Computed values

Task: estimate the DFT-r2SCAN result for La4Ti3O12 (R-3) (ε_biax = -0.8% in the (0001) plane).
Answer: strain perpendicular to the (0001) plane 0.651 %

Task: estimate the DFT-PBEsol result for AgMnSe2 (R3m).
Answer: formation enthalpy -0.23 eV per atom

Q: What does DFT-r2SCAN give for VPt (Pm-3m) (remark: doubtful: two programs disagree under PBEsol)?
A: The spectral reflectance at 589 nm is 66.03 %, the index of refraction at 589 nm is 1.585, the extinction coefficient at 589 nm is 3.461, the index of refraction at 193 nm is 1.436 and the extinction coefficient at 193 nm is 2.268.

Task: estimate the DFT-r2SCAN result for V3Co7 (C2/m) (ε_biax = +1% in the (100) plane).
Answer: cell parameter a 12.66 Å, unit-cell parameter b 3.532 Å, unit-cell parameter c 4.990 Å, crystal density 8.640 g/cm3, mean nearest-neighbour distance 2.423 Å and shortest V–X distance (X in the first shell) 2.381 Å

Q: What does DFT-HSE06 give for corundum-type Ga2O3?
A: The computed minimum direct energy gap is 4.769 eV and the hole effective mass m_h* harmonically averaged over directions is 1.284 m_e.
In experiments on it, the smallest direct gap is 5.3 eV (α (corundum)).

Q: What does HISS give for AuAlSnSe4 (I-4)?
A: The cell volume per atom is 26.6 Å3/atom.

Q: What does PET-OMat-S (machine-learned potential) give for V2CoNi3 (P4/mmm)?
A: The cell volume per atom is 11.5 Å3/atom.

Task: estimate the DFT-r2SCAN result for rock-salt RbF (under uniaxial strain of +1% in the [001] direction).
Answer: average electron effective mass 0.47 m_e